crystal	space group	system	method	remark	result
amorphous HfO2 on amorphous InGaZnO4	-	In atom (bonded to 5 O at 2.03 to 2.15 Å; 2.8 Å from the defect's centre; 4.7 Å into the amorphous InGaZnO4 from the interface) at interstitial H (charge +1; 5.8 Å into the amorphous InGaZnO4 from the interface) in a stack	r²SCAN ΔSCF on HSE06 geometries	atoms' shifts narrowly missed their lab check; one small model of the interface	defect-induced shift in the In 3d binding energy of the same atom 0.65 eV
Cl dopant at the O site of amorphous Ga-Zn-O with cation ratio Ga:Zn = 1:1	-	at an O site originally bonded to Ga at 1.85 Å, Ga at 1.89 Å, Zn at 1.97 Å, Fermi level at the conduction band minimum, against ½Cl2 and ½O2	HISS	a learned potential made the glass; not checked against measurements; one site in one model; includes a lasting rearrangement of the glass	ΔE_f (charge -1) 2.93 eV
AlI(ads) → Al(ads) + I(ads) on CoAl(110) (Al/Co termination) with 6.6 O nm⁻² preadsorbed	-	0.91 nm² cell	harmonic transition-state theory on RPBE//rev-vdW-DF2	-	log10(k_1/s⁻¹), forward step, T = 200 °C 2.0; log10(k_1/s⁻¹), forward step, T = 300 °C 3.8; log10(k_1/s⁻¹), forward step, T = 400 °C 5.1; log10 of the reverse rate constant in s⁻¹ at 300 °C, per site at unit coverages 9.4
amorphous oxide with a metal composition of In:Ga:Zn = 1:4:1	-	Ga atom (bonded to 5 O at 1.91 to 2.02 Å), defect-free, quenched sample 5	LAK on r²SCAN geometries	such values missed their lab check; a learned potential made the glass	⁷¹Ga C_Q 16.0 MHz
adsorbate-free Ir(111)	-	band of the bend of IrH bonded to 9 Ir (the higher in wavenumber of 2 such; one mode per cell) at the reacting site before the step Br* + H* → HBr (earlier: HBr dissociates at a bond to H), 1.0 nm² cell	rev-vdW-DF2	not checked against measurements	out-of-plane IR intensity per cell 0.2 km/mol
Si dangling bond (backed by three Si) with added H near the interface of HfO2/SiO2 on Si(001)	-	0.7 Å into the Si from interface 4, the lower (001) face of Si against SiO2	HSE06	one site in one model; a lower structure may be missing; this method missed its lab check	binding energy E_b referenced to an isolated H atom, positive for a bound state, with the defect charge unchanged at 0 3.30 eV; E_bind (isolated H atom reference, E_F = E_VBM(Si), > 0 if bound) 3.30 eV; binding energy E_b with respect to a free H atom (E_F at Si mid-gap, E_b > 0 if bound) 3.30 eV; dissociation energy to release a free H atom with the Fermi level at the CBM of Si (positive if bound) 2.95 eV
HfSi2	Cmcm	free-standing 1.3 nm diameter [001] nanowire, 30 atoms per repeat, as Hf10Si20	RPBE on rescaled r²SCAN geometries	this method missed its lab check on elements' work functions	work function 3.69 eV
otherwise H-covered Ge(110)	-	reaction Si2H5* + H* → SiH2* + SiH4(g) (elimination from an adsorbed fragment; the group's SiH3 leaves with the other site's H) at two bonded surface atoms (Ge-Si2H5 and Ge-H), 1.36 nm² cell	RPBE//r²SCAN+rVV10	not checked against measurements; other bonds change too	reverse barrier height with respect to the products in their adsorbed state 0.94 eV